First-principles data

Within HSE06, the chromium manganese arsenide CrMnAs2 [No. 31] ((100)-plane biaxial strain: +0.5%) (remark: doubtful: it relaxed to a cell whose proportions differ from the given one's by over 8%) is found to have an electronic density of states near the Fermi level (within about 0.2 eV) of 0.246 states/eV per atom, a spin polarization near the Fermi level of 89.62 %, a highest spin magnetic moment among all atomic sites of 4.165 μB, an energy relative to the unstrained structure of 0.481 meV atom⁻¹ and a ⟨σ∥⟩ (tension positive) of 0.816 GPa.